Simulation summary

Au2AgSn2 in I41/amd
functional: DFT-PBE
E_form: 0.03 eV/atom

Cr4S3Se3 in R3, +0.8% uniaxial deformation along [0001]
functional: SevenNet-l3i5 (machine-learned potential)
mean atomic volume: 18.9 Å^3/atom

WGeO4 in R-3m
functional: PET-OMat-S (machine-learned potential)
mean atomic volume: 30.2 Å^3/atom

In2O in Pn-3m
functional: DFT-PBEsol
remark: without LO-TO splitting
highest optical phonon frequency at Γ: 314 cm⁻¹

FeNiSbCl in P3m1
functional: PET-OMat-S (machine-learned potential)
E_form: 0.05 eV/atom

Co3Ti2Si4 in P-3m1
functional: DFT (LDA)
remark: doubtful: it includes the strain energy of another functional's geometry
E_form: -0.51 eV/atom

Ta2NbMoP4 in P3m1, ε_biax = +4.5% in the (0001) plane
functional: WC
N(E) within ~0.2 eV of E_F: 0.281 states/eV per atom
strain energy per atom: 53.29 meV atom⁻¹
average in-plane stress (tensile positive): 11.79 GPa

ScNbFe4 in P-6m2
functional: revPBE
N(E) within ~0.4 eV of E_F: 0.986 states/eV per atom
degree of spin polarisation around E_F: -1.98 %
maximum site-projected spin moment: 1.845 Bohr magnetons